H/Ge(001)-(2×1), reaction GeCl2(g) + H* → GeHCl2* (insertion in a surface bond) at a surface Sn atom next to Ge, 2.56 nm² cell by r2SCAN+rVV10 => length of the newly formed Ge-Sn bond in the product 2.62 angstrom, length of the newly formed Ge-H bond in the product 1.53 angstrom